[PBEsol on r2SCAN+rVV10 geometries] perovskite phase of KNbO3, (001)-oriented film under -3% biaxial strain, space group P4mm, pseudocubic setting with a ≤ b (remark: not checked against measurements): mean Born effective charge of K along a = 1.15 e, mean Born effective charge of K along b = 1.15 e, mean Born effective charge of K along c = 1.22 e, mean Born effective charge of Nb along a = 8.80 e, mean Born effective charge of Nb along b = 8.80 e, mean Born effective charge of Nb along c = 5.83 e